Computed values

## α-cristobalite SiO2(101) with 4.9 single silanols per nm², reaction O-Si(SiCl3)(OH)2* + H2O → O-Si(OH)3* + SiHCl3 (co-reactant's ligand exchange; following O-H* + Si2Cl6 → O-Si(SiCl3)Cl2* + HCl and then O-Si(SiCl3)Cl2* + H2O → O-Si(SiCl3)Cl(OH)* + HCl and then O-Si(SiCl3)Cl(OH)* + H2O → O-Si(SiCl3)(OH)2* + HCl; the grafted Si is bonded to one O of the surface; SiCl3 = trichlorosilyl), 1.63 nm² cell
transition-state theory on HSE06-D3(BJ)//r2SCAN+rVV10 with a ωB97M-V cluster correction results
remark: r2SCAN+rVV10 missed its lab check on barriers; a higher saddle may lie on the way
log10 of the rate of crossing the barrier in s⁻¹ (from the gas at 1 Torr, per free site, 100 °C): -4.1
log10 of the rate of crossing the barrier in s⁻¹ (from the gas at 1 Torr, per free site, 200 °C): -3.0
log10 of the rate of crossing the barrier in s⁻¹ (from the gas at 1 Torr, per free site, 300 °C): -2.3
log10 of the rate of crossing the barrier in s⁻¹ (from the gas at 1 Torr, per free site, 400 °C): -1.8
log10 of the rate constant of crossing the barrier in s⁻¹ (from the adsorbed state, 100 °C): -3.2
log10 of the rate constant of crossing the barrier in s⁻¹ (from the adsorbed state, 200 °C): -0.1